DFT (PBEsol) predicts that Sn₂TiIn₃O₆ (space group C2/c) has a density of states within about 0.4 eV of the Fermi level of 0.234 states/eV per atom, a highest zone-centre vibration of the computed cell of 583.1 cm⁻¹ and an energy relative to the C2/m order with 67% unlike pairs of -20.88 meV/atom. r2SCAN meta-GGA predicts that Zr2Ti2Fe2As3 (space group Ima2) has a density of states within about 0.4 eV of the Fermi level of 0.598 states/eV per atom and an energy relative to the Amm2 order of 48.89 meV/atom. r2SCAN meta-GGA predicts that Sc₄CSeS₂ (space group P1̄) ((001)-plane biaxial strain: -2.4%) has a density of states within about 0.4 eV of the Fermi level of 0.302 states/eV per atom, an energy relative to the unstrained cell of 14.24 meV/atom and a mean in-plane stress, positive in tension of -5.745 GPa. optPBE-vdW gives VSnO4 (space group I41md) (spins parallel) a density of states within about 0.4 eV of the Fermi level of 0.337 states/eV per atom, a spin polarisation near the Fermi level of 97.48 % and a largest spin moment on one atom of 1.002 μB. HSE06 hybrid DFT predicts that Zr₄HfSe₅Te₅ (space group P3m1) has a density of states within about 0.4 eV of the Fermi level of 0.154 states/eV per atom. r2SCAN meta-GGA gives Ni₉Pt₂Co (space group P4/mmm) (uniaxial strain ∥ [100]: -0.8%) a density of states within about 0.4 eV of the Fermi level of 1.106 states/eV per atom, a spin polarisation near the Fermi level of -71.52 %, a largest spin moment on one atom of 2.047 μB, an energy relative to the unstrained cell of 0.395 meV/atom and a uniaxial stress, positive in tension of -1.345 GPa. TM predicts that zirconium dodecaboride (ZrB₁₂) (space group Fm3̄m) has a density of states within about 0.4 eV of the Fermi level of 0.099 states/eV per atom. rSCAN predicts that Mg6SiGe3 (space group Immm) has a density of states within about 0.4 eV of the Fermi level of 0.277 states/eV per atom. r2SCAN meta-GGA predicts that Sc7Ge2Te2 (space group Imm2) (+0.75% uniaxial strain along [001]) has a density of states within about 0.4 eV of the Fermi level of 0.877 states/eV per atom, an energy relative to the unstrained cell of 0.190 meV/atom and a uniaxial stress, positive in tension of 0.615 GPa. DFT (PBEsol) gives AlTa₁₂Si₅C₆ (space group P6̄2m) a density of states within about 0.4 eV of the Fermi level of 0.358 states/eV per atom. r2SCAN meta-GGA gives MnPd11 (space group Immm) (spins ferromagnetic) a density of states within about 0.4 eV of the Fermi level of 1.123 states/eV per atom, a spin polarisation near the Fermi level of -20.08 % and a largest spin moment on one atom of 4.121 μB. PBEsol+SOC predicts that Fe3PtPdNi7 (space group Pmmm) has a density of states within about 0.4 eV of the Fermi level of 0.978 states/eV per atom, a largest spin moment on one atom of 2.926 μB and a largest orbital moment on one atom, in size of 0.070 μB. r2SCAN+SOC gives pentatungsten trisilicide (W₅Si₃) (space group I4/mcm) ((110)-plane biaxial strain: -0.8%) a density of states within about 0.4 eV of the Fermi level of 0.522 states/eV per atom. DFT (PBEsol) predicts that Au₂AgPd₄ (space group C2/c) has a density of states within about 0.4 eV of the Fermi level of 1.067 states/eV per atom. mBEEF predicts that ZrW₃S₆Te₂ (space group Imm2) (uniaxial strain ∥ [001]: +2%) has a density of states within about 0.4 eV of the Fermi level of 0.371 states/eV per atom. DFT (PBEsol) predicts that Pt₅Fe (space group Cmmm) (alternating spin-up and spin-down (110) planes) has a density of states within about 0.4 eV of the Fermi level of 1.045 states/eV per atom, a largest spin moment on one atom of 3.196 μB and an energy relative to the ferromagnetic start of -4.10 meV per Fe atom. DFT (PBEsol) gives CeCuHf2N4 (space group Cmcm) (+2.4% biaxial strain in the (001) plane, other dimensions held) a density of states within about 0.4 eV of the Fermi level of 0.928 states/eV per atom, a spin polarisation near the Fermi level of 47.27 %, a largest spin moment on one atom of 0.434 μB, an energy relative to the unstrained cell of 23.26 meV/atom and a mean in-plane stress, positive in tension of 12.10 GPa. r2SCAN+rVV10 gives Ir₆TaHf₂Sc₃ (space group Cmmm) a density of states within about 0.4 eV of the Fermi level of 0.590 states/eV per atom. DFT (PBEsol) predicts that Al₆CoNi₃Pt₂ (space group Amm2) has a density of states within about 0.4 eV of the Fermi level of 0.469 states/eV per atom, a spin polarisation near the Fermi level of -1.50 % and a largest spin moment on one atom of 0.356 μB. DFT (PBEsol) gives AlZnMg₂ (space group Pm) a density of states within about 0.4 eV of the Fermi level of 0.350 states/eV per atom. LAK gives Ti₈C₂N₃ (space group C2/m) (6 GPa) a density of states within about 0.4 eV of the Fermi level of 0.485 states/eV per atom. r2SCAN meta-GGA gives Co3Ir (space group P3m1) a density of states within about 0.4 eV of the Fermi level of 0.893 states/eV per atom, a spin polarisation near the Fermi level of -40.93 % and a largest spin moment on one atom of 2.018 μB. r2SCAN meta-GGA predicts that Ir₂MnTa (space group Pmmm) (2 GPa) (remark: not the ground state) has a density of states within about 0.4 eV of the Fermi level of 0.588 states/eV per atom, a spin polarisation near the Fermi level of -1.47 % and a largest spin moment on one atom of 3.121 μB. DFT-LDA predicts that Al₆Ni₄RuIr (space group I4mm) has a density of states within about 0.4 eV of the Fermi level of 0.409 states/eV per atom. DFT (PBEsol) gives Ru6Al4SiGe (space group C2/m) (-0.5% uniaxial strain along [100]) a density of states within about 0.4 eV of the Fermi level of 0.562 states/eV per atom, an energy relative to the unstrained cell of 0.345 meV/atom and a uniaxial stress, positive in tension of -1.635 GPa. DFT (PBEsol) predicts that AlIrNbLi (space group P4/nmm) has a density of states within about 0.4 eV of the Fermi level of 0.433 states/eV per atom and an energy relative to the F-43m order of 213.5 meV/atom. r2SCAN meta-GGA predicts that In₃Y₉O₂ (space group P3̄m1) ([112̄0], [11̄00] shear strain component = +3.6%) has a density of states within about 0.4 eV of the Fermi level of 0.791 states/eV per atom, an energy relative to the unstrained cell of 3.980 meV/atom and a shear stress of 1.502 GPa. r2SCAN meta-GGA predicts that Fe₁₁Si (space group Cmmm) (spin polarisation off) has a density of states within about 0.4 eV of the Fermi level of 1.539 states/eV per atom and an energy relative to the ferromagnetic start of 756.4 meV per Fe atom. TASK gives W3GaC2 (space group P63/mmc) (-0.8% biaxial strain in the (0001) plane) a density of states within about 0.4 eV of the Fermi level of 0.567 states/eV per atom. Experiment gives unstrained MnN (θ, tetragonally distorted rocksalt, I4/mmm) an ordered moment of 3.3 μB (for Mn, 298 K, neutron powder diffraction). DFT (PBEsol) predicts that manganese mononitride (MnN) (space group I4/mmm) ((001)-plane biaxial strain: -1%) has a density of states within about 0.4 eV of the Fermi level of 0.578 states/eV per atom, a largest spin moment on one atom of 2.860 μB, a magnetocrystalline anisotropy (positive for an easy axis) of 0.078 meV/atom, an orbital moment of the most magnetic element of -0.005 μB, an energy relative to the unstrained cell of 2.960 meV/atom and a mean in-plane stress, positive in tension of -5.395 GPa. r2SCAN meta-GGA gives GaAl₂Ir₃Sr₃Ba₃ (space group Cm) (uniaxial strain ∥ [010]: -1.6%) a density of states within about 0.4 eV of the Fermi level of 0.760 states/eV per atom, an energy relative to the unstrained cell of 1.286 meV/atom and a uniaxial stress, positive in tension of -0.729 GPa. HSE06+D3(BJ) predicts that SnReMo₂S₈ (space group Amm2) has a density of states within about 0.4 eV of the Fermi level of 0.205 states/eV per atom.